## trigonal B2Al4AsSb5 in P3m1, #156
Hartree-Fock results
cell volume per atom: 25 Å³ per atom

## tetragonal TaNbCo2Si2 in P-4m2, #115, +0.75% equibiaxial strain in (001)
MACE-MPA-0 (machine-learned potential) results
cell volume per atom: 15 Å³ per atom

## tetragonal SrHgF4 in P4/mmm, #123, 1/1 SL
HSE06 results
cell volume per atom: 15 Å³ per atom

## tetragonal CsNaMg2As2 in P4mm, #99
r2SCAN results
cell volume per atom: 29 Å³ per atom